First-principles data

Q: What does RPBE on r²SCAN geometries give for an Mo atom occupying an Cu site in amorphous Cu50Ta50 (avg. over sites) (remark: the same calculation in r2SCAN missed its lab check; a learned potential made the glass; only 1 site gave a value; sites were chosen for an easy hop of the host's atom)?
A: The activation energy of the vacancy hop relative to Cu's own (barrier difference less binding) is 0.10 eV.